Computed values

Q: What does r²SCAN+rVV10 give for one Ne atom in hydrogenated silicon nitride glass (SiN:H, H atomic fraction 20%) represented by Si₄₄N₆₂H₂₆ (at the bottleneck found in one amorphous cell, encircled by 9 Si and 9 N atoms, centered 1.43 Å from the closest unperturbed network atom, Ne and H making the closest contact at 1.96 Å) (remark: not checked against measurements; the glass is a bond-switching model)?
A: The energy barrier for permeation from the gas phase to the highest saddle point on the most favourable path through the glass is 0.85 eV, the activation energy for diffusion, from the most stable site to the top of the easiest path through the glass is 0.92 eV and the permeation-barrier zero-point correction ΔE_ZPE is 0.03 eV.

Q: What does ωB97M-V/SMD//B3LYP-D4 with no outer waters give for aqueous [Zn(C6H5O7)(H2O)3]⁻ (octahedral, singlet, ligand bound by 1 alcohol OH and 2 carboxyl O, protonated at coordinated alcohol O; ligand, in any protonation state: citrate)?
A: The highest occupied orbital eigenvalue εH is -9.564 eV, the lowest unoccupied molecular orbital (LUMO) energy (state may be diffuse) is 0.478 eV, the solvation free energy (continuum model) is -486.9 kJ mol⁻¹ and the μ about the COM is 26.85 D.

Q: What does PBEsol ΔSCF on r²SCAN+rVV10 geometries give for a Cl atom (in ClF, which has no bond to the surface; bonded to F) of reacted ClF3 (split into ClF (with no bond to the surface), CH3F (with CH3 from the slab, with no bond to the surface) and F (on Si)) on amorphous SiO₂ bearing 4.1 silicon-bound CH₃ groups per square nanometer (adsorption density 0.69 nm⁻²) (remark: not checked against measurements; one small patch, and a learned potential made the glass; other products may be lower; less sure, as electrons probably drifted into a level that the hole pulls down; a charge-transfer final state, so the main line may lie higher)?
A: The ΔEB(Cl 2p3/2) relative to Cl bound to 3 F in ClF₃(g) is -6.22 eV.

Task: estimate the r²SCAN ΔSCF on r²SCAN+rVV10 geometries result for a Ga atom (bonded to 3 C, and to O of the surface) of intact adsorbed GaEt3 on clean monoclinic HfO₂(-111) slab (adsorption density 0.76 nm⁻²) (remark: its lab check passed, but had no case like this; its calibration, in a metal, may not carry over).
Answer: Ga 2p3/2 core-level binding energy (CLBE, from the surface's pre-adsorption vacuum level, aligned to one measured peak) 1121.08 eV

Q: What does r²SCAN+rVV10 give for the reaction H2O(g) → O(surface) + H2(g) on rhodium (100) surface, bare before adsorption, with 13.9 × 10¹⁴ O atoms/cm² adsorbed (1.15 nm² slab cell) (remark: this method missed its lab check; a rebuilt layer, which a real surface needn't reach; its electronic state is in doubt)?
A: The integral reaction energy at this coverage, averaged from zero coverage is 0.69 eV.

Task: estimate the PBE0-D3(BJ)//ωB97X-D3(BJ) result for gaseous As(O)H2 (name: dihydridooxoarsenic) (remark: not checked against measurements).
Answer: ionization energy without geometry relaxation 10.18 eV, adiabatic IP 9.24 eV, vertical electron affinity 1.87 eV, electron affinity E(optimized neutral) − E(optimized anion) 2.11 eV and vertical detachment energy of the anion 2.20 eV

Q: What does HSE06 on r²SCAN geometries give for an O atom (bonded to 1 In and 2 Zn; 3.81 Å from the defect) at interstitial H (charge +1; as a hydroxyl; nearest metals Ga at 2.3 Å, In at 2.7 Å, In at 2.8 Å, Ga at 2.8 Å and In at 3.0 Å) in amorphous InGaZnO₄ (remark: such values missed their lab check; a learned potential made the glass)?
A: The ¹⁷O QCC (C_Q) is 5.22 MHz.

Q: What does r²SCAN-D4//ωB97X-D3(BJ) give for the gas-phase dissociative electron attachment e⁻ + HfMeF3 → HfMeF2 + F⁻ (remark: not checked against measurements)?
A: The thermochemical threshold at 0 K is 3.81 eV.

Q: What does r²SCAN on r²SCAN+rVV10 geometries give for a surface Ir atom (bonded to 9 Ir, and to I of the adsorbate; 1.2 Å below the adsorbate-free surface's top heavy atom; one of 4 alike) beside reacted HfI4 (split into HfI3 (on Ir and O) and I (on Ir)) on (2×2) phase of fcc-site O on Ir(111) at 1/4 ML coverage (adsorption density 0.98 nm⁻²) (remark: other products may be lower)?
A: The Bader effective charge of iridium in the ground state is -0.04 e, the Bader charge on Ir in the core-hole state, including the charge of the hole is -0.20 e and the spread of initial-state Ir 4f7/2 binding-energy shifts over like sites (maximum minus minimum) is 0.21 eV.

Task: estimate the PBEsol ΔSCF on r²SCAN geometries result for the vacancy-vacancy pair (Vac_Ga–Vac_N) in wurtzite GaN in P6₃mc (charge -2, atom: Ga with 3 N at 1.96 to 1.99 Å, 1.8 Å from the defect) (remark: such values missed their lab check, which had only other elements).
Answer: Ga 2p core-level shift relative to the perfect crystal -0.51 eV

Task: estimate the TASK on r²SCAN geometries result for Nb-doped InGaZnO₄ (R3m, 6.25% of Zn sites, 7.7×10²⁰ cm⁻³) (Ga and Zn on separate crystal planes, periodically arranged neutral dopants, cell fixed to the undoped r2SCAN one, spin-orbit interaction omitted) (remark: the same calculation in HSE06 missed its lab check; dopant states pin the Fermi level, so the carrier count is an estimate).
Answer: c-axis optical effective mass of the undoped host at the same electron density in the rigid-band approximation 0.439 mₑ and optical mass tensor component normal to c for undoped host bands rigidly filled to the same electron density 0.413 mₑ

Q: What does rev-vdW-DF2 give for HfCl4 adsorbed on Hf/N-terminated HfN(100) (remark: the program warned about an electronic state)?
A: The nearest-neighbour Hf_ads–N_surf distance is 2.12 Å, the minimum Hf-Hf bond length between adsorbate and surface is 3.17 Å, the nearest-neighbour Cl_ads–Hf_surf distance is 2.61 Å and the Hf-Cl bond length of the adsorbed species is 2.50 Å.

Task: estimate the r²SCAN + T-matrix and Boltzmann transport result for tungsten on the aluminum site (W_Al) in B3 AlP (q = +1, 2S = 2, no scattering by free electrons or holes) (remark: this method missed its lab check on dopants that give free carriers; the defect's scattering is probably a little low; leaves out scattering by the defect's spin or reorientation).
Answer: κ_lat(300 K) at a defect concentration of 1×10¹⁷ cm⁻³ 105 W/mK, 300 K lattice thermal conductivity at a defect density of 1E18 cm-3 98.3 W/mK, kL (300 K, defect conc. 1e19 cm⁻³) 76.5 W/mK, lattice thermal conductivity at room temperature for a defect concentration of 1 × 10²⁰ cm⁻³ 36.8 W/mK and lattice thermal conductivity (LTC) with 1 × 10^21 defects/cm^3 at room temperature 10.4 W/mK

Q: What does PBE0-D3(BJ)//ωB97X-D3(BJ) give for the gas-phase dissociative ionization e⁻ + InHMeCl → InHMe + Cl⁺ + 2 e⁻ (remark: not checked against measurements)?
A: The thermochemical threshold at 0 K is 17.19 eV.

Task: estimate the r²SCAN+rVV10 result for antipolar orthorhombic Pbca ZrO₂ with cation fractions of 6.25% lanthanum and 6.25% niobium (zero stress, one Zr₂₈La₂Nb₂O₆₄ special quasirandom structure (SQS)) (remark: not checked against measurements).
Answer: short lattice constant of the pseudocubic cell 5.068 Å, intermediate axis length of the pseudocubic unit cell 5.115 Å and pseudocubic long-axis length 5.275 Å

Q: What does PBE0-D3(BJ)//ωB97X-D3(BJ) give for the gas-phase dissociative ionization e⁻ + GaH2(OEt) → GaH2 + OEt⁺ (rearranged) + 2 e⁻ (remark: not checked against measurements)?
A: The thermochemical threshold at 0 K is 10.19 eV.

Q: What does ωB97M-V/SMD//B3LYP-D4 give for the first intermediate in the aqueous cleavage of the Si-Si bond of Si(SiH3)2(OH)-SiH3 (a cluster model of silicon) by F⁻ (no further explicit waters, etchant at 1 mol/L, associative path; at this point: adduct)?
A: The Si–Si(leaving group) Wiberg bond index is 0.91, the q_IAO(central Si) is 0.83 e, the leaving Si atom charge (IAO) is 0.29 e and the Si-F Wiberg bond order (new bond) is 0.38.

Q: What does r²SCAN give for an O vacancy near the interface of HfO2/SiO2 on Si0.75Ge0.25(001) strained to Si (0.3 Å into the Si0.75Ge0.25 from interface 1, the upper (001) face of Si0.75Ge0.25 against SiO2, total charge 0, reaction: Si-Si + HF → Si-F + H-Si) (remark: one path at one site in one model; not checked against measurements)?
A: The forward reaction barrier is 1.15 eV, the activation energy of the reverse reaction is 1.69 eV and the energy difference between final and initial states, E_f − Ei is -0.54 eV.

Q: What does transition-state theory on RPBE//r²SCAN+rVV10 give for the reaction BH2* → BH* + H* (decomposition of an adsorbed fragment; the group's H moves to a surface Si atom that is three or more bonds from its site, and its B atom bonds to a surface Si atom that is two bonds from its site) at the two atoms of one dimer (Si-BH2 and Ge-H) on otherwise clean Si(001)-(2×1) surface (in-plane supercell area 2.36 nm²) (remark: r2SCAN+rVV10 missed its lab check on barriers; the starting surface may have a lower form)?
A: The log10 of k in 1/s for the activated step at a temperature of 400 °C is 4.4, the log10 of k in 1/s for the activated step at a temperature of 600 °C is 6.2, the log10 of k in 1/s for the activated step at a temperature of 800 °C is 7.3 and the log10 of k in 1/s for the activated step at a temperature of 1000 °C is 8.1.

Task: estimate the HSE06 (relaxed in HSE06) result for O at an interstitial site in amorphous In-Ga-Zn oxide (In:Ga:Zn = 1:3:2 at. ratio) (at a site where it rests at charge 0 as a peroxide ion, with O bonded to Zn at 2.06 Å, In at 2.16 Å, Zn at 2.17 Å, and O bonded to Zn at 1.94 Å, Zn at 1.99 Å) (remark: a learned potential made the glass; not checked against measurements, and a related check on crystals missed; the RPA puts such levels lower in energy; one site in one model).
Answer: (0/2-) CTL below the CBM 1.31 eV

Q: What does r²SCAN+rVV10 give for the reaction Si-O + H2O → Si-OH + H-O of one molecule with one Si-O bond in Si₄₀O₄₀N₁₈C₁₀H₁₄ model of amorphous SiOCN with 11 at.% hydrogen (at one 1.63 Å bond picked as typical, with the attacked Si bonded to 2 O, 1 N and 1 C, and the leaving O to 2 Si at an angle of 126° to the bond, at the transition state) (remark: the glass is a bond-switching model; the attacked bond doesn't fully break)?
A: The atoms-in-molecules (AIM) charge on the Si undergoing attack is 3.08 e, the Bader charge q(O) of the leaving atom is -1.57 e, the net Bader charge on the reacting molecule's O is -1.38 e and the atoms-in-molecules (AIM) net charge of the transferred hydrogen is 0.66 e.

Q: What does transition-state theory on rev-vdW-DF2//r²SCAN+rVV10 give for HfCl4 adsorbed on a full inhibitor layer of bis(dimethylamino)dimethylsilane (bound by SiMe2(NMe2)2 + H* → SiC4H12N* + C2H7N; 1.8 per nm²), less one molecule per cell, on amorphous Al2O3 with 7.2 OH per nm² (1.11 nm² cell) (remark: not checked against measurements; one patch of a glass that a learned potential made; the slab has a lower form; with estimated vibrations)?
A: The Arrhenius desorption activation energy of the intact molecule at 250 °C is 2.17 eV, the log10 of the rate coefficient for molecular desorption in s⁻¹ at 150 °C is -8.9, the log10 of the rate coefficient for molecular desorption in s⁻¹ at 250 °C is -3.9 and the log10 of the rate coefficient for molecular desorption in s⁻¹ at 350 °C is -0.5.

Q: What does B2GP-PLYP-D3(BJ)//ωB97X-D3(BJ) give for the reaction SiH₃Cl(g) + e⁻ → SiH₃(g) + Cl⁻(g) (remark: not checked against measurements)?
A: The thermochemical threshold at 0 K is 1.07 eV.

Q: What does ωB97M-V//ωB97X-D3(BJ) give for gaseous VMe2 (name: dimethylvanadium)?
A: The cation relaxation energy (E_rearranged − E_neutral geometry) is -1.25 eV and the anion relaxation energy (E_relaxed − E_neutral geometry) is -0.14 eV.